compound; system; theory; remark; result
reaction Ir(EtCp)(chd)* → Ir(cyclo[CH2CHCHCHCHCH])(EtCp)* + H* on Ir(100); chd: 1,3-cyclohexadiene; RPBE//rev-vdW-DF2; "this method puts whole depositions too far uphill; an adsorbed state has a lower form, perhaps behind a barrier; an adsorbate's ring lies on the surface, and has nearly left its metal"; reaction energy (each species adsorbed separately) -2.41 eV
the reaction HfH(cyclo[CCHCHCHCH])Cp(NH)Cl* → HfHCp(NH)Cl* + cyclo[CCHCHCHCH]* on Hf/N-terminated HfN(100); -; rev-vdW-DF2; this method puts whole depositions too far uphill; reaction energy (each species adsorbed separately) 0.59 eV
CCHCHCHCC(a) → CCCHCHCC(a) + H(a) on the Rh(100) facet; -; optB88-vdW//rev-vdW-DF2; not checked against measurements; reaction energy (each species adsorbed separately) -0.03 eV
CF2(a) → CF(a) + F(a) on the Pt(111) facet; -; optB88-vdW//rev-vdW-DF2; not checked against measurements; reaction energy (each species adsorbed separately) 0.05 eV
the reaction Ti(CH3CH(CH3)O)* → Ti(CH3C(CH3)O)* + H* on Si/Ti-terminated Ti5Si3(0001); -; rev-vdW-DF2; "this method puts whole depositions too far uphill; the program warned about an electronic state"; reaction energy (each species adsorbed separately) -1.04 eV
clean (110) facet of GaAs; "etch step (*As)2(*AsH)GaBr → the surface without it + GaBr(g) (GaBr leaving; once the site has reacted with 1 HBr), lateral cell size: 1.35 nm²"; RPBE//r2SCAN+rVV10; not checked against measurements; "reaction energy (to the separated products) 1.44 eV; desorption energy of the gaseous product 0.46 eV"
porous organosilicate glass (SiCOH) with two methyl groups to three Si (modelled as Si27C18O45H54); reaction Si-CH3 + CH3OH → Si-OCH3 + CH4 of one molecule with one Si-CH3 bond, at one 1.84 Å bond picked as typical, with the attacked Si bonded to 3 O and 1 C, and the leaving C to 3 H and 1 Si at angles of 109°, 111° and 112° to the bond; r2SCAN on r2SCAN+rVV10 geometries; "the same calculation in r2SCAN+rVV10 missed its lab check on reaction energies; the glass is a bond-switching model"; reaction energy (from the free gas and the empty glass, with the by-product removed to the gas, negative if favourable) -1.21 eV
reaction CH4* → CH3* + H* on Si-terminated PtSi(011) (axes b < a < c) precovered with 3.8 CH3 per nm²; periodic surface cell of 1.58 square nanometres; r2SCAN+rVV10//rev-vdW-DF2; not checked against measurements; reaction energy (each species adsorbed separately) -1.23 eV